Simulation summary

* Cu3Al20Sb21 in P3: HSE06 calculated VBM–CBM gap 1.4 eV
* hexagonal magnesium tantalum nitride MgTa2N4 in P63mc: r²SCAN V/N 12 Å^3/atom